Computed values

* Ba3InNdS6 (space group R-3c, no. 167): r²SCAN+rVV10 shifted to the HSE06 gap n(E ⊥ c) at 589 nm 2.42, refractive index for 589 nm light polarised parallel to the c-axis 2.54